4H-SiC, iron dopant on a silicon site (FeSi), 4H polytype, charge +1, spin 3/2, on the hexagonal site of Si, about C3v symmetry, nucleus: C with 3 Si at 1.87 to 1.88 Å and 1 Fe at 1.94 Å, 1.94 Å from the atom with the most spin
functional: r²SCAN on HSE06 geometries
remark: the ground state is unsure; in a test radical the isotropic part was over 25% off the all-electron value
isotropic ¹³C hyperfine coupling a: 15.3 MHz
axial ¹³C hyperfine coupling b (A∥ = a + 2b): 6.02 MHz